First-principles data

At the rev-vdW-DF2 level, an adlayer of NH on Co/Si-terminated CoSi2(110) (1.21 nm² cell) (remark: the surface itself rearranges; at best metastable in rev-vdW-DF2) shows a work function (12.4 per nm²) of 3.02 eV and a mean Bader charge per adsorbate (12.4 per nm²) of -1.45 e.

According to r²SCAN+rVV10//rev-vdW-DF2, Ti(NH2)F4 adsorbed on N/Ti-terminated TiN(100) (remark: the same calculation in rev-vdW-DF2 missed its lab check) has a formation energy (against Ti(s), HF(g), NH3(g) and H2(g)) of -10.61 eV.

At the scalar-relativistic r²SCAN level, a two-atom system of uncharged Cu and Se in free space (lowest unrestricted SCF solution located) shows an expectation value of S² (2 Å apart) of 0.76.

At the ωB97M-V//ωB97X-D3(BJ) level, gaseous RuF3 (name: ruthenium trifluoride) shows a change in the anion's energy on relaxing from the neutral's geometry of -0.43 eV.

At the rev-vdW-DF2 on r²SCAN+rVV10 geometries level, one N2 molecule in non-crystalline ZrO2 (energetically preferred site in one glass model, centered 0.74 Å from the nearest atom of the unperturbed network, closest approach N–Zr at 2.43 Å) (remark: not checked against measurements; a learned potential made the glass; bonds of the glass change; for the intact gas, which may also react with the glass) shows a solution energy (from the free gas, negative if bound) of 1.70 eV.

According to rev-vdW-DF2 on r²SCAN+rVV10 geometries, one Ru atom on free-standing pristine monolayer h-BN, at 6% biaxial tension (remark: not checked against measurements) has a barrier to pass through the sheet from where it lands of 3.19 eV.

According to r²SCAN ΔSCF on r²SCAN+rVV10 geometries, a Si atom (bonded to N and 3 C; one of 2 alike) of intact adsorbed SiMe3(NHSiMe3) on clean, distorted cubic TaN(100) surface (0.65 nm⁻² coverage) (remark: not checked against measurements; the thin slab distorts; the surface is metastable, as it has a lower form; the slab is probably too thin, so it may be 0.4 eV off; at best metastable, as a reacted form is lower; the hole is probably overscreened in this small cell) has a core-level Si 2p3/2 binding-energy shift (relative to Si bonded to N and 3 C in gaseous SiMe3(NHSiMe3), after adding the adsorbate-free surface's work function) of -0.09 eV and a final-state (screening) part of the Si 2p3/2 shift (relative to Si bonded to N and 3 C in gaseous SiMe3(NHSiMe3), after adding the adsorbate-free surface's work function) of -1.68 eV.

At the RPBE//rev-vdW-DF2 level, the reaction Mo((CH3)3CN)2(N(CH3)2)2* → Mo((CH3)3CN)2(N(CH3)2)* + N(CH3)2* on Mo(110) precovered with 1.7 N(CH3)2 per nm² (1.75 nm² surface supercell) shows an energy of the transition state relative to the gas-phase reactant of 1.01 eV and an energy of the transition state less that on the clean surface, both relative to the gas of 0.80 eV.

At the optB88-vdW//rev-vdW-DF2 level, CHCHCHCCH(ads) → CHCCH(ads) + C2H2(ads) on TaSi2(10-12) with Si termination (remark: the same calculation in rev-vdW-DF2 missed its lab check) shows an activation barrier from the adsorbed reactant of 1.02 eV.

At the r²SCAN+rVV10 level, Te on S's site in free-standing monolayer 1T-SnS2 (remark: such values missed their lab check) shows a transition level above valence band (+2/0) of -0.04 eV, a transition level below conduction band (+2/0) of 1.99 eV and a transition level relative to the vacuum level (+2/0) of -7.15 eV.

According to LAK on r²SCAN geometries, an O atom (bonded to 1 In and 2 Ga; 3.97 Å from the defect) at an O vacancy (charge +2; the missing O was bonded to 2 In, 1 Ga and 1 Zn; nearest metals In at 2.1 Å, Ga at 2.2 Å, Zn at 2.5 Å, Zn at 3.6 Å and In at 3.6 Å) in amorphous 1:3:2 indium-gallium-zinc oxide (remark: such values missed their lab check; a learned potential made the glass) has a quadrupole coupling C_Q of ¹⁷O of 5.53 MHz.

According to DFT-r2SCAN, tantalum in an interstitial position (Ta_i) in trigonal LiNbO3 (remark: the spin is unsure; a lower state may be missing) has a unpaired electrons (charge +4) of 1 and a unpaired electrons (charge +3) of 0.0.